[DFT-r2SCAN] amorphous In-Ga oxide (In:Ga = 2:1), O atom (bonded to 2 In and 1 Ga; 3.77 Å from the defect) at interstitial H (charge +1; as a hydroxyl; nearest metals In at 2.5 Å, In at 2.6 Å, Ga at 2.6 Å, In at 2.6 Å and In at 2.7 Å) (remark: not checked against measurements; a learned potential made the glass; without the cell's charged background, about 0.2 eV higher per unit of positive charge; with the core hole its sign may differ): initial-state ΔBE(O 1s) vs. the O mean in the defect-free film = -0.09 eV, initial-state contribution to the O 1s binding energy shift, referenced to the same atom with no defect present = 0.28 eV
[optB88-vdW//rev-vdW-DF2] CH2NH* → CH2* + NH* step on the Si-terminated IrSi(011) surface, indexed with b < a < c (remark: not checked against measurements): ΔrE for separately adsorbed species = 0.62 eV